With optB88-vdW on rev-vdW-DF2 geometries, we obtain for an ordered monolayer of the phosphonic acid C2H7O3P (R-PO(OH)2 → RPO3H* + ½ H2, R = ethyl) on pristine Ni(111) (packing density 4.81 molecules/nm², 1 per supercell) (remark: not checked against measurements; uncertain by about 0.2 μB) a change in the ferromagnetic slab's spin moment on coating of 0.2 μB per molecule.